At the PBEsol level, amorphous solid Ru₃₀W₄₅N₂₅ (melt-quenched) (remark: a learned potential made the glass) shows a shortest N–N nearest-neighbor distance of 2.44 Å, a minimum N–Ru nearest-neighbour separation of 1.89 Å, a minimum N–W nearest-neighbour separation of 1.88 Å, a shortest Ru–Ru nearest-neighbor distance of 2.46 Å, a minimum Ru–W nearest-neighbour separation of 2.42 Å and a shortest W–W nearest-neighbor distance of 2.53 Å.